Compound	Space group	System	Theory	Remark	Highest-frequency Γ mode without LO–TO splitting [cm-1]
gold boride AuB4	No. 166	-	MACE-MPA-0 (machine-learned potential)	without LO-TO splitting	677
Hg4CdS5	I-4m2	-	r2SCAN	without LO-TO splitting	273
Zn3SSeTe	No. 44	-	r2SCAN	without LO-TO splitting	281
Cs3F2Br	No. 164	ε_biax = -3% in the (10-10) plane	PBEsol	without LO-TO splitting	201
In2B2AsSb3	Pmm2	-	r2SCAN	without LO-TO splitting	509
Al3P2As	No. 115	-	r2SCAN	without LO-TO splitting	473
barium strontium indium oxide Ba2SrInO	No. 123	-	MACE-MPA-0 (machine-learned potential)	without LO-TO splitting	188
potassium selenide KSe	No. 64	-	PBEsol	without LO-TO splitting	260